DFT results

| Crystal | System | Theory | Remark | Result |
|---|---|---|---|---|
| ZnTe:Na (F-43m, [Na] = 1.1×10²¹ cm⁻³, 6.25% of the Zn sublattice) | periodic impurity array (q = 0), undoped r2SCAN+rVV10 latt. params., w/o SOC | HSE06 on r2SCAN geometries | not checked against measurements | impurity scattering potential for holes (rms matrix element times cell volume) at q = 0.73 Å⁻¹ and 0.23 eV from the valence band edge 65 eV Å³ |
| InAs:Ca (F-43m, [Ca] = 1.1×10²¹ cm⁻³, 6.25% of the In sublattice) | periodic impurity array (q = 0), undoped r2SCAN+rVV10 latt. params., w/o SOC | LAK on r2SCAN geometries | not checked against measurements | impurity scattering potential for holes (rms matrix element times cell volume) at q = 0.73 Å⁻¹ and 0.26 eV from the valence band edge 33 eV Å³ |